Simulation summary

Ra2Ca2Bi2O in #44 by r2SCAN+rVV10 => enthalpy of formation -1.55 eV/atom
LaOs2B2(111) surface in #70 by DFT (r2SCAN) => r2SCAN-calculated energy of nondissociative adsorption of N2 -1.50 eV
O_3c vacancy with Ti and Ta neighbors in ZrO2 under Δμ(O) = −4 eV by VASP (PBEsol, Makov-Payne) => trap depth of the first electron 1.26 eV, relaxation energy (1st e⁻) 0.778 eV, optical detrapping energy of the first captured electron 2.03 eV, effective correlation energy U_eff 0.299 eV, binding energy (BE) -0.0532 eV
Ac2Sn2O7 in #227, neutral O monovacancy (V(O)) by DFT (r2SCAN) => change in net spin moment caused by a single vacancy 0.00 μB
Cu2Mg3S4 in #166 by hybrid DFT (HSE06) => theoretical E_gap 2.82 eV
BaIn2GeTe6 in #12 by r2SCAN+rVV10 => ρ 5.32 g cm⁻³, crystal binding energy relative to isolated atoms 3.30 eV/atom
AcS in #225 by r2SCAN+rVV10 => enthalpy of formation -2.33 eV/atom
Cs2Ba8Pt3Au7 in #38 by DFT (PBE) => DOS at the Fermi level 0.50 per eV per atom
WS2, doped with 10^20.4 cm⁻³ Nb, grown at 1000 °C with anion share 1 by VASP (PBEsol with hybrid band edges) => decimal logarithm of the hole number density per cubic centimetre 19.84, log10 concentration at the solubility limit (at./cm³) 20.40, chemical-potential supersaturation -0.0131 eV
Si: the Si(001) surface with 1 Cl, 1 P, 1 Si and 2 H added, structure 5687a9 by DFT (r2SCAN) => ΔE vs. initial structure -0.02 eV
LuYO2Br2 in Pmma by DFT (r2SCAN) => total magnetic moment per atom 0.00 μB/atom
CaLa3 in #221 by DFT (PBE) => V/N 37.9 Å³/atom